First-principles data

At the r2SCAN+rVV10 level, layered hexagonal (held flat) AlN with Mg on 16.7% of the cation sites and Si on 16.7% of the cation sites (stress-free, one quasi-random Al32Mg8Si8N48 cell) (remark: not checked against measurements) shows an energy relative to the wurtzite phase of 241.9 meV per formula unit.

According to DFT-PBEsol, NaCl-type Al0.67Sc0.33N with beryllium substituting for 18.8% of the cations and charge-balancing vacancies at 6.25% of the nitrogen positions (0 GPa, Al23Sc16Be9N45 quasirandom supercell, single configuration) (remark: the same calculation in r2SCAN+rVV10 missed its lab check) has an energy relative to the wurtzite phase of 18.1 meV per formula unit.

At the DFT (LDA) level, layered hexagonal (held flat) GaN with Ca on 8.33% of the cation sites and Ti on 8.33% of the cation sites (stress-free, one quasi-random Ga40Ca4Ti4N48 cell) (remark: not checked against measurements) shows an energy relative to the wurtzite phase of 333.7 meV per formula unit.

At the r2SCAN+rVV10 level, layered hexagonal (held flat) GaN with Ca on 33.3% of the cation sites and Ta on 16.7% of the cation sites (stress-free, one quasi-random Ga24Ca16Ta8N48 cell) (remark: not checked against measurements) shows an energy relative to the wurtzite phase of 111.6 meV per formula unit.